DFT results

r²SCAN run on (001) Pt5SiSb surface (P4/mmm, No. 123) finished: surface formation energy = 1.22 J/m2
r²SCAN run on rhombohedral lanthanum oxyfluoride (R-3m, No. 166) finished: αV/3 at 300 K (r2SCAN, full QHA) = 12.9 ppm/°C, proportion of the positive part of the thermal expansion coefficient α at 300 K cancelled by phonons with Grüneisen parameter γ < 0, from the r2SCAN functional = 0.00 %, lowest linear thermal expansion coefficient in any direction at 300 K (r2SCAN) = 10.5 ppm/°C, largest principal value of the r²SCAN thermal expansion tensor at 300 K = 15.0 ppm/°C, spread of the three axial thermal expansion coefficients at 300 K (r2SCAN) = 4.5 ppm/°C
G0W0 with spin-orbit coupling run on YCl3 (yttrium(III) chloride) (R-3c, No. 167) finished: calculated electronic band gap = 7.61 eV
HSE06 run on BaSnIr2O6 (R-3, No. 148) finished: magnetic moment = 0.00 μ_B/atom
r²SCAN run on SnO2 (stannic oxide) (C2/m, No. 12), temperature: 300 finished: average lattice thermal conductivity κL at 300 K without isotope scattering (Boltzmann transport equation, r2SCAN) = 27.45 W m-1 K-1, τ_4ph⁻¹/τ_tot⁻¹ for heat-carrying modes (r2SCAN-BTE, T = 300 K) = 4.0 %, MFP below which phonons contribute 50% of κ_lat at 300 K (r²SCAN, BTE) = 78.6 nm
r2SCAN+rVV10 run on Tl2In4GeSe8 (P4) finished: cell volume per atom = 27.5 Å³ per atom
r2SCAN+rVV10 run on (301) AgZnPSe4 surface (I-4, No. 82) finished: surface formation energy = 0.40 J/m2
r2SCAN+rVV10 run on Cd4Mn5SbTe8 (I-4m2) finished: magnetic moment = 0.78 μ_B/atom
rev-vdW-DF2 run on NOF3 (nitrogen oxide trifluoride) (R3m, No. 160) finished: magnetic moment = 0.00 μ_B/atom
r²SCAN run on Rb6Cr7Te10 (Amm2, No. 38) finished: bulk modulus K = 16 GPa
r²SCAN run on Ti4C3O (R-3m, No. 166) finished: cell volume per atom = 10.1 Å³ per atom
r2SCAN's bands fitted to HSE06's (with spin-orbit coupling) run on BiSiTe3 (R-3, No. 148), temperature: 600, bands: hse06, carriers: holes, doping: 19 finished: band gap used in the calculation (HSE06 with spin-orbit coupling) = 0.39 eV